DFT results

initially bare α-Al2O3(1-102), after adsorbing 0.8 HBr per nm², 1.22 nm² cell by r²SCAN+rVV10 -> pre-modification mean Bader charge of surface O that becomes bonded to 1 added H -1.70 e, post-modification mean Bader charge of surface O bound to 1 added H -1.54 e, starting mean length of the surviving O–Al back bonds at surface O to which 1 added H will be bonded 1.845 Å, mean O–Al back-bond length after modification, intact back bonds of surface O bonded to 1 added H 1.995 Å
initially adsorbate-free p(2×2) buckled-dimer Si0.5Ge0.5(100), bearing 9.8 adsorbed O atoms per nm², 1.23 nm² cell by r²SCAN+rVV10 (remark: a rebuilt layer, which a real surface needn't reach; one random arrangement of the alloy) -> mean Bader charge before the modification, lifted surface Ge bonded to 2 O of the added atoms 0.02 e, mean q_Bader(Ge) after modification, lifted surface Ge bonded to 2 added O atoms 1.36 e
initially bare Ge(100), with buckled dimers (p(2×2)), after adsorbing 1.6 I per nm², 1.28 nm² cell by r²SCAN+rVV10 -> pre-modification mean Bader charge of surface Ge that becomes bonded to 1 added I 0.07 e, post-modification mean Bader charge of surface Ge bound to 1 added I 0.25 e, mean interatomic distance, prior to modification, along the Ge–Ge back bonds that stay intact, for surface Ge binding 1 added I 2.499 Å, ⟨d(Ge–Ge)⟩ of the intact back bonds after modification for surface Ge bonded to 1 of the added I atoms 2.486 Å
rearranged bare (0001)-oriented beta-Si3N4 surface that has adsorbed 1.3 × 10¹⁴ HF molecules/cm², 1.50 nm² cell by r²SCAN+rVV10 -> pre-modification mean Bader charge of surface N that becomes bonded to 1 added H -2.25 e, post-modification mean Bader charge of surface N bound to 1 added H -1.97 e, starting mean length of the surviving N–Si back bonds at surface N to which 1 added H will be bonded 1.653 Å, mean N–Si back-bond length after modification, intact back bonds of surface N bonded to 1 added H 1.747 Å
initially bare Nb(110), after adsorbing 1.1 F per nm², 0.92 nm² cell by r²SCAN+rVV10 -> pre-modification mean Bader charge of surface Nb that becomes bonded to 1 added F -0.10 e, post-modification mean Bader charge of surface Nb bound to 1 added F 0.16 e, mean interatomic distance, prior to modification, along the Nb–Nb back bonds that stay intact, for surface Nb binding 1 added F 2.827 Å, ⟨d(Nb–Nb)⟩ of the intact back bonds after modification for surface Nb bonded to 1 of the added F atoms 2.853 Å
α-quartz SiO2(10-10) with 7.6 vicinal silanols per nm², after replacing 0.8 OH per nm² by F, 1.31 nm² cell by r²SCAN+rVV10 -> pre-modification mean Bader charge of surface Si that becomes bonded to 1 added F 3.36 e, post-modification mean Bader charge of surface Si bound to 1 added F 3.37 e, starting mean length of the surviving Si–O back bonds at surface Si to which 1 added F will be bonded 1.612 Å, mean Si–O back-bond length after modification, intact back bonds of surface Si bonded to 1 added F 1.602 Å
tetragonal SrTiO3(001) with a TiO2 top layer, originally bare, after O-to-Cl substitution of 5.0 O per nm² at 2 Cl per replaced O, 1.21 nm² cell by r²SCAN+rVV10 (remark: a rebuilt layer, which a real surface needn't reach) -> mean Bader charge before the modification, lifted surface Sr bonded to 5 Cl of the added atoms 1.62 e, mean q_Bader(Sr) after modification, lifted surface Sr bonded to 5 added Cl atoms 1.65 e, avg. Sr–O backbond length, pre-modification (only bonds left intact, raised surface Sr with 5 added Cl attached) 2.656 Å, mean interatomic distance r(Sr–O) in the modified structure for intact back bonds of outward-displaced surface Sr coordinated by 5 added Cl 2.558 Å
clean (110) surface of rutile-phase SnO2 following HF adsorption to a coverage of 1.6 molecules/nm², 1.29 nm² cell by r²SCAN+rVV10 (remark: sensitive to the slab's thickness) -> pre-modification mean Bader charge of surface Sn that becomes bonded to 1 added F 2.53 e, post-modification mean Bader charge of surface Sn bound to 1 added F 2.64 e, starting mean length of the surviving Sn–O back bonds at surface Sn to which 1 added F will be bonded 2.035 Å, mean Sn–O back-bond length after modification, intact back bonds of surface Sn bonded to 1 added F 2.080 Å